Calculations on ordered CaGe2As0.5P1.5 [No. 6] (applied [010]–[001] shear of +2.25%) with rVV10 (remark: without LO-TO splitting) yield a top zone-centre optical mode of 294 cm^-1.